Calculated properties

formula  case  method  remark  shortest Co-Si distance (adsorbate Co, surface Si) [Å]  shortest bond between an Co atom of the adsorbate and an Co atom of the surface [Å]  shortest C-Co distance (adsorbate C, surface Co) [Å]  shortest N-Si distance (adsorbate N, surface Si) [Å]  shortest N-Co distance (adsorbate N, surface Co) [Å]  internal Co-C bond length of the adsorbate [Å]
Co(CH3NC(CH3)NCH2)(Me-amd) adsorbed on Co/Si-terminated CoSi(100)  Me-amd: N,N'-dimethylacetamidinate  rev-vdW-DF2  some starts fell apart, so it may be short-lived  2.18  2.45  2.00  1.80  1.94  2.27